Compound; Space group; Case; Functional; Remark; Result
the gas-phase dissociation WO2F⁻ → WOF + O⁻; -; -; ωB97M-V//ωB97X-D3(BJ); not checked against measurements; 0 K dissociation energy 8.17 eV
amorphous Al2O3 surface bearing 7.2 OH groups per nm²; -; "reaction Mo(CO)6 → Mo(CO)5* + CO at a full inhibitor layer of hexanethiol (bound by HexSH + OH* → C6H13S* + H2O; 4.5 per nm²), 1.11 nm² cell"; r2SCAN+rVV10; "not checked against measurements; from a constrained structure, not a true saddle; one patch of a glass that a learned potential made; the slab has a lower form"; "ΔE‡ relative to the separated reactants 4.56 eV; activation energy from the adsorbed state 5.01 eV"
clean GaN(0001)-(2×2) with Ga adatoms; -; "reaction H2(g) → H* + H* (dissociative adsorption; H goes to the Ga adatom and H to the Ga rest atom) at an adatom and the nearest rest atom (bare Ga and bare Ga), 1.05 nm² cell"; r2SCAN+rVV10; not checked against measurements; "adsorption energy of the reactant before it reacts (negative values mean binding) -0.21 eV; reaction energy relative to the separated reactants -1.28 eV"
amorphous Ga-Zn-O with Ga:Zn = 1:2; -; "O atom (neighbours Ga at 1.86 Å (which has 4 O), Zn at 1.92 Å (4 O), Zn at 2.15 Å (4 O), Zn at 2.27 Å (4 O); 2.61 Å from the defect) at an O vacancy (charge +1; the missing O was bonded to 4 Zn; nearest metals Zn at 1.7 Å, Zn at 2.1 Å, Zn at 2.1 Å, Zn at 2.6 Å and Zn at 3.2 Å)"; r2SCAN meta-GGA; "not checked against measurements; a learned potential made the glass; this form is never the stable one in HSE06"; "isotropic component of the ¹⁷O hyperfine tensor -92.0 MHz; smallest-magnitude ¹⁷O A-tensor principal component -85.0 MHz; principal ¹⁷O HFCC (middle in magnitude) -85.0 MHz; largest-magnitude principal value of the ¹⁷O hyperfine tensor -106 MHz"
amorphous SiO2 surface bearing 4.1 OH groups per nm²; -; "reaction Ru(cymene)(chd) → Ru(cymene)* + chd (with further changes of bonds; Ru(cymene)(chd) = (1,3-cyclohexadiene)(p-cymene)ruthenium), 1.45 nm² cell, gas at 10 Pa"; transition-state theory on optB88-vdW//r2SCAN+rVV10; "r2SCAN+rVV10 missed its lab check on sticking probabilities; a lower path may exist; one patch of a glass that a learned potential made; other bonds change too; the products lie above the transition state; the saddle may be that of another motion; the slab has a lower form; with estimated vibrations"; "Arrhenius activation energy of the surface reaction starting from the adsorbed state at 250 °C 1.61 eV; log10[k(250 °C)/s⁻¹] for the adsorbed precursor state reacting -3.4; log10 of the reactive sticking coefficient at 250 °C -9.3"
clean copper (111) surface; -; "reaction HfCp(NMe2)3 → C11H22HfN3* + H* (by C-H scission; HfCp(NMe2)3 = (cyclopentadienyl)tris(dimethylamido)hafnium) at a full inhibitor layer of 1,3-dimethylimidazol-2-ylidene (bound by IMe → C5H7N2* + ½ H2; 3.4 per nm²), less one molecule per cell,, 1.48 nm² cell, gas at 10 Pa"; transition-state theory on r2SCAN+rVV10; "not checked against measurements; a higher saddle may lie on the way; an unconfirmed saddle; the inhibitors move aside, over an unknown barrier; with estimated vibrations"; "Arrhenius activation energy of the surface reaction starting from the adsorbed state at 250 °C 1.49 eV; log10 of the first-order pre-exponential factor for reaction of the adsorbed species in s⁻¹ at 250 °C 12.7; log10[k(250 °C)/s⁻¹] for the adsorbed precursor state reacting -1.6; log10 of the reactive sticking coefficient at 250 °C -12.3"
bare Mo(110); -; O atom (bonded to H and C, and to Mo of the surface) of intact adsorbed BuOH, coverage 0.89 per nm²; PBEsol ΔSCF on r2SCAN+rVV10 geometries; its lab check passed, but had no case like this; EB(O 1s) (EF = 0, calibrated to one experimental line) 533.47 eV
Ru(0001): cyclo[C(CC)CHCHC(CH2)CHCH]* → cyclo[C(CC)CHCHC(CH)CHCH]* + H*; -; -; harmonic transition-state theory on rev-vdW-DF2; this method missed its lab check on barriers; "log10(kf/s⁻¹) at 200 °C 7.6; log10(kf/s⁻¹) at 300 °C 8.5; log10(kf/s⁻¹) at 400 °C 9.1; 300 °C reverse rate constant per site at unit coverages, log10(k/s⁻¹) 7.7"
SF6 on an a-HfO2 surface with an OH density of 6.7 nm⁻²; -; coverage 0.84 per nm², intact; r2SCAN+rVV10; one small patch, and a learned potential made the glass; "min. d(F–Hf), adsorbate F to surface Hf 2.95 Å; maximum adsorption-induced S–F bond length change 0.012 Å"
adsorbed CH3NH2 on Ni(111); -; -; rev-vdW-DF2; this method missed its lab check on binding energies; "harmonic Gibbs free energy of adsorption at 10 Pa and 200 °C 0.10 eV; harmonic Gibbs free energy of adsorption at 10 Pa and 300 °C 0.35 eV; harmonic Gibbs free energy of adsorption at 10 Pa and 400 °C 0.59 eV"
a-InGaZnO4 model prepared by cooling at 3 K/ps; -; "In atom (with a share of the trapped electrons; neighbours O at 2.07, 2.15, 2.25 and 2.35 Å; nearest metal In at 2.80 Å; 2.66 Å from the defect) at interstitial H (charge -1; as a hydroxyl; nearest metals Ga at 2.4 Å, Ga at 2.5 Å, Zn at 2.5 Å, Ga at 2.6 Å and In at 2.7 Å)"; r2SCAN meta-GGA; "such values missed their lab check, which had only other elements; a learned potential made the glass; metals trap two of the electrons, and in HSE06 such forms are almost never as stable as charge +1; includes a lasting rearrangement of the glass; the sign means little, as η is near 1"; "QCC C_Q for In-115 -246 MHz; quadrupolar asymmetry 0.92"
polar orthorhombic (Pca21) ZrO2 with Lu on 6.25% of the cation sites and compensating vacancies on 1.56% of the O sites; -; (001) film at -2% biaxial strain, one quasi-random Zr30Lu2O63 cell, single domain, axis 1 the long one and 3 along the polarization as counted from fluorite; DFT (PBEsol); not checked against measurements; "piezoelectric stress constant e31 -0.38 C m⁻²; piezoelectric stress constant e32 -1.75 C m⁻²; piezoelectric stress constant e15 0.02 C m⁻²; piezoelectric stress constant e24 0.89 C m⁻²"
bare buckled-dimer Si(100)-p(2×2) surface; -; gain peak (mostly the antisymmetric N-C stretch of CH3 bonded to N) in the infrared difference spectrum (after less before, reacting groups only, field normal to the surface, 20 cm-1 line width) of the step SiMe3(NMe2) → SiMe3* + NMe2*, 1.2 nm² cell; r2SCAN+rVV10; the product may have lower forms; harmonic frequency ω 1186 1/cm
AlN(0001) slab in which three of every four top aluminum atoms carry NH2 and the fourth carries NH3; -; bis(acetylacetonato)dioxomolybdenum adsorbed, 1.00 nm² cell; ωB97M-V//r2SCAN+rVV10; "not checked against measurements; crowded by its periodic images; the polar slab has an unscreened field"; E_ads of the molecule (negative = bound) -1.11 eV
NH3 on the (100)-(2×1) face of diamond with one H per dimer atom; -; coverage 0.99 per nm², intact; r2SCAN+rVV10; -; "net QTAIM charge of the adsorbate 0.00 e; change in vacuum level on adsorption -0.02 eV"
O-covered TiN(100) at a coverage of 16.8 O atoms/nm², starting from the clean surface; -; 0.71 nm² cell; RPBE//r2SCAN+rVV10; "a rebuilt layer, which a real surface needn't reach; the slab may be too thin"; "work function (WF) 4.36 eV; work function shift with respect to the unmodified surface 1.73 eV"
C2H4(ads) on Mo5Si3(110) with Si termination; -; -; detailed balance with unit sticking on r2SCAN+rVV10//rev-vdW-DF2; the same calculation in rev-vdW-DF2 missed its lab check on binding energies; "log10 k_des(200 °C) in s⁻¹ 0.2; log10 k_des(300 °C) in s⁻¹ 3.0; log10 k_des(400 °C) in s⁻¹ 5.0"
amorphous In-Ga-Zn-O (In:Ga:Zn = 2:1:1); -; "O atom (bonded to 3 In; 2.93 Å from the defect) at an O vacancy holding one H (charge -1; as H on metal; the missing O was bonded to 3 In and 1 Zn; nearest metals In at 2.0 Å, In at 2.1 Å, Zn at 2.3 Å, In at 2.5 Å and Zn at 3.3 Å)"; r2SCAN meta-GGA; "such values missed their lab check; a learned potential made the glass; it may ionize in a larger cell; metals trap two of the electrons, and in HSE06 such forms are almost never as stable as charge +1; includes a lasting rearrangement of the glass"; "¹⁷O quadrupolar coupling constant C_Q 4.53 MHz; quadrupolar asymmetry 0.15"
Al(C2H5)3 adsorbed on RhAl(110) exposing both Al and Rh atoms; -; -; rev-vdW-DF2; this method missed its lab check on binding energies; "harmonic Gibbs free energy of adsorption at 10 Pa and 200 °C -0.27 eV; harmonic Gibbs free energy of adsorption at 10 Pa and 300 °C 0.04 eV; harmonic Gibbs free energy of adsorption at 10 Pa and 400 °C 0.34 eV"
atomic N adsorbed on Si-terminated MnP-type RhSi(011) (axes b < a < c); -; -; RPBE//rev-vdW-DF2; the same calculation in rev-vdW-DF2 missed its lab check; formation energy with NH3(g) and H2(g) as reference states 1.82 eV
otherwise H-covered Si0.5Ge0.5(001)-2×1; -; reaction Cl* + H* → HCl(g) (recombinative desorption) at neighbouring atoms of two dimers in one row (Si-Cl and Si-H), 2.46 nm² cell; rev-vdW-DF2//r2SCAN+rVV10; "r2SCAN+rVV10 missed its lab check on barriers; one random arrangement of the alloy"; "energy barrier 2.74 eV; reverse barrier from the adsorbed products -0.09 eV; energetic span δE, max(Ej − Ei) with state j after state i, desorption included 3.12 eV"
atomic I overlayer on the Ni-Si co-terminated (111) face of NiSi; -; 1.16 nm² cell; rev-vdW-DF2; at best metastable in rev-vdW-DF2; "WF at 8.6 per nm² 4.91 eV; average net Bader charge on each adsorbate at 8.6 nm^-2 -0.27 e"
scission of surface-bound CHC(O)O into surface-bound CO2 and CH on Rh(211); -; -; optB88-vdW//rev-vdW-DF2; not checked against measurements; surface reaction energy ΔE, each adsorbate in its own cell -0.51 eV
beta-silicon nitride; P63/m, no. 176; (H_i–Al_Si) defect complex, in its lowest form at each charge; DD-r2SCAN; "the pair may not be bound; not checked against measurements"; "(-2/0) transition level above the valence band 4.61 eV; linear pressure coefficient of ε(0/-2) − E_VBM 9 meV/GPa; rate of change with pressure of EC − ET for the (0/-2) level 5 meV/GPa"